Compound & Space group & Method & Result \\
\hline
Y$_2$Au$_3$Zn & Fmmm, #69 & r²SCAN & ⟨V$_{Bader}$⟩(Y) 15.4 Å^3; ⟨V$_{Bader}$⟩(Au) 26.3 Å^3; ⟨V$_{Bader}$⟩(Zn) 16.7 Å^3 \\
cubic hafnium pyrovanadate & Pa-3, #205 & r²SCAN & splitting of the top two valence bands 0.00 eV \\
Zr3CoNiCuAl3 & P-6 & r²SCAN & volume 16.0 Å³ per atom \\
Na6Ge2S7 & C2/c & r2SCAN + SOC & r2SCAN band gap with spin-orbit coupling 3.06 eV \\
YTe$_2$S & Cmcm, #63 & r2SCAN+rVV10 & absorption cross section per unit volume of a small sphere in water from 400 to 700 nm 28 μm²/μm³; absorption cross section per unit volume of a small sphere in water from 700 to 1350 nm 0.88 μm²/μm³ \\
SrPt$_4$Ge$_2$ & P4$_2$/mnm, #136 & r²SCAN & magnitude of the Ge quadrupole coupling constant 24.3 MHz; highest zero-field quadrupole resonance frequency of the Ge nuclei 4.05 MHz \\
CaNi$_2$Ge & Pmmn, #59 & r²SCAN & unscreened plasma frequency 4.12 eV; square root of the mean-square Fermi velocity 5.14 ×10⁵ m/s; interconnect figure of merit ρλ 16.6 ×10⁻¹⁶ Ω m²; ω$_p$,min 1.37 eV; ω$_p$,max 5.09 eV; ρ$_{0λ}$ along the best axis 10.7 ×10⁻¹⁶ Ω m² \\
SrAcVO$_4$ & I4mm, #107 & r2SCAN+U & ⟨V$_{Bader}$⟩(Sr) 16.3 Å^3; ⟨V$_{Bader}$⟩(Ac) 20.8 Å^3; ⟨V$_{Bader}$⟩(V) 7.7 Å^3; ⟨V$_{Bader}$⟩(O) 13.5 Å^3 \\